When HfZrCN (P2/m) (P2/m order with 67% unlike pairs) is calculated with PW91 (remark: doubtful: it includes the strain energy of another functional's geometry), the total energy minus that of the P2/m configuration in which 25% of pairs are unlike is 3.972 meV atom⁻¹.